Simulation summary

GW (G₀W₀@r2SCAN) predicts that rhombohedral Ga4Au3AgO8 in R-3m, no. 166 has a calculated smallest direct gap of 1.306 eV.